First-principles data

At the DFT (PBEsol) level, RuCoNiSi6 [P3m1] (shear strain of +6.75% between the [0001] and [1-100] directions) shows a mean distance to the nearest neighbour of 2.308 Å, a shortest distance from Co to its first shell of neighbours of 2.266 Å and a longest distance from Co to its first shell of neighbours of 2.368 Å.